Computed values

An Al atom (bonded to 2 C and Cl, and to 2 Ru and Al of the surface) of intact adsorbed AlMe2Cl on bare RuAl(110) (coverage 1.00 per nm²) was studied in r2SCAN+rVV10 (remark: at best metastable, as a reacted form is lower), where its height above the topmost non-hydrogen atom of the adsorbate-free surface equals 2.2 Å. Within scalar-relativistic LDA, an isolated Y⁰–Pb⁰ atom pair (lowest electronic state found, classical scattering, repulsive part of the potential, vs. center-of-mass energy) (remark: not checked against measurements) is found to have a σm at 100 eV of 5.72 Å², a σm at 300 eV of 3.62 Å², a σm at 1000 eV of 2.05 Å² and a σm at 3000 eV of 1.13 Å². an O vacancy near the interface of amorphous ZrO2 on amorphous Al2O3 (0.1 Å into the amorphous Al2O3 from interface 1, at a site bonded to 1 Al + 2 Zr, Fermi level at the VBM of amorphous ZrO2, against O2 molecules) was studied in HSE06 (remark: one site in one model; the defect moves or rebonds away from this site; not checked against measurements), where its E_f (q = +1) equals 1.09 eV. the gas-phase ion-pair formation e⁻ + ZnMe(NSi2H6) → ZnMe⁺ + NSi2H6⁻ + e⁻ was studied in PBE0-D3(BJ)//ωB97X-D3(BJ) (remark: not checked against measurements), where its thermochemical threshold Eth(0 K) equals 8.38 eV.